Calculated properties

compound  system  functional  calculated band gap [eV]  experiment
C49 HfSi2  biaxially strained by +0.5% in the (010) plane  hybrid DFT (HSE06)  0.0  unstrained HfSi2 (Cmcm): band gap = 0 eV (metallic, no gap)